DFT results

At the r2SCAN+SOC level, orthorhombic Pd-Pt-Ga compound Pd2Pt6Ga (Imm2) shows a density of states within about 0.2 eV of the Fermi level of 0.957 states/eV per atom.
According to DFT-r2SCAN, tetragonal Ir4Mg3Si (iridium magnesium silicide) (I4/mmm) has a bulk modulus of 191 GPa.
According to PET-OMat-S (machine-learned potential), CrIr2Ge (Fm-3m) has an energy of formation of -0.05 eV/atom.
At the DFT-r2SCAN level, tetragonal Ta-Nb compound Ta2Nb5 (I4/mmm) shows a density of states within about 0.2 eV of the Fermi level of 1.388 states/eV per atom.